| Formula | Space group | System | Theory | Remark | Result |
|---|---|---|---|---|---|
| InNb2B2 | #65 | - | HSE06 | - | wavenumber of the lowest-lying optical phonon at the Brillouin zone centre (negative if imaginary) 88.85 cm-1 |
| ordered In0.6Al0.4P0.6As0.4 | #44 | - | HSE06 | without LO-TO splitting | maximum zone-center phonon frequency (no LO-TO splitting) 421 cm-1 |
| Lu4SnN2S | P-6m2 | on the lattice of Sc4SnN2S | r²SCAN | - | average nearest-neighbor distance 2.413 Å; average distance from the Lu site to its 3 nearest neighbors 2.286 Å |
| AlZnAsSe | #160 | -1.5% biaxial strain in the (0001) plane, other dimensions held | mBJ | - | theoretical band gap 2.76 eV |
| Al4Pt | #166 | - | EAM (force field) | doubtful: it relaxed to a cell whose proportions differ from the given one's by over 8% | Hill shear modulus 38.34 GPa; E_Hill 102.1 GPa; elastic modulus C11 184.7 GPa; elastic modulus C12 94.10 GPa; elastic modulus C13 70.71 GPa; elastic modulus C33 110.9 GPa |
| Hg2Zn3S2Te3 | Imm2 | - | Stillinger-Weber (force field) | - | V/N 26.7 Å³/atom |
| ordered Mg0.5Cd0.5Te | #115 | +1.5% biaxial strain in the (001) plane | r²SCAN | without LO-TO splitting | maximum zone-center phonon frequency (no LO-TO splitting) 249 cm-1 |
| GaPSSe3 | #1 | - | SCAN | - | theoretical minimum direct energy gap 2.356 eV |
| NiAg2W | #47 | - | SOGGA | - | wavenumber of the lowest-lying optical phonon at the Brillouin zone centre (negative if imaginary) 22.59 cm-1 |
| In2Au4AsBi | Fmmm | on the lattice of In2Au4SbBi | HSE06 | doubtful: it relaxed to a cell whose proportions differ from the given one's by over 8% | theoretical band gap 0.00 eV |
| CaIn2Sb | C2/m | - | HSE06 | - | V/N 27.3 Å³/atom |
| Al2CuIr | #67 | - | r²SCAN | - | mean density of states in a window of roughly ±0.2 eV centred on EF 0.074 states/eV per atom |